First-principles data

r²SCAN run on CsGaS2-mC16 finished: B0 = 16 GPa
r²SCAN+rVV10 run on potassium lead oxide K2Pb2O3 (space group I213) finished: B0 = 28 GPa
r²SCAN run on Sr3Ta6Si4O26 (space group P-62m) finished: B0 = 95 GPa
r²SCAN+U run on PbNi8Co3(PO4)8 (space group P1) finished: B0 = 99 GPa
r²SCAN run on zinc titanium nitride ZnTi6N4 (space group Cmcm) finished: B0 = 215 GPa
r²SCAN run on potassium copper zirconium selenide KCuZrSe3 (space group Cmcm) finished: B0 = 37 GPa
GGA-PBEsol run on Mg4Ni5Sb4 (space group R3m) finished: B0 = 100 GPa
r²SCAN run on AlB2-type YB2 finished: B0 = 167 GPa
r²SCAN run on CaRhBi (space group Pnma) finished: B0 = 79 GPa
r²SCAN+rVV10 run on In24IrAs7Se24 (space group Cm) finished: B0 = 33 GPa
r²SCAN+rVV10 run on lanthanum ruthenium iodide La4Ru2I (space group R-3m) finished: B0 = 38 GPa
r²SCAN+rVV10 run on Sr-Rh-Bi compound SrRhBi2 (space group Immm) finished: B0 = 67 GPa
r²SCAN+rVV10 run on BaAl2O4 (space group P6322) finished: B0 = 97 GPa
r²SCAN+rVV10 run on copper manganese indium selenide CuMnInSe3 (space group C2221) finished: B0 = 61 GPa
r²SCAN run on Cr-Co-Pt compound CrCoPt2 (space group P4/mmm) finished: B0 = 197 GPa
r²SCAN+U run on Sr8Cu7BeF32 (space group Immm) finished: B0 = 75 GPa
r²SCAN+rVV10 run on NbCuGa2 (space group P4/mmm) finished: B0 = 156 GPa
r²SCAN run on L11 PdPt (space group R-3m) finished: B0 = 210 GPa
GGA-PBEsol run on Ti2SiC (space group P63/mmc) finished: B0 = 179 GPa
r²SCAN+rVV10 run on potassium platinum selenide KPt2Se3 (space group P-3m1) finished: B0 = 33 GPa
r²SCAN run on LaTiN2 (space group Pmmn) finished: B0 = 170 GPa
r²SCAN run on K2GeOS2 (space group Cmc21) finished: B0 = 25 GPa
r²SCAN+U run on V3Si2O8 (space group Pc) finished: B0 = 186 GPa
r²SCAN run on WCuGe24Si32P6 (space group P1) finished: B0 = 84 GPa